First-principles data

formula; symmetry; functional; remark; harmonic mean of the directional hole effective masses [m_0]
delafossite CuInO₂; -; DFT (r2SCAN); doubtful; 3.233
tetragonal BaSr₂Ti₃O₉ (barium strontium titanium oxide); P4/mmm; DFT (r2SCAN); doubtful; 1.211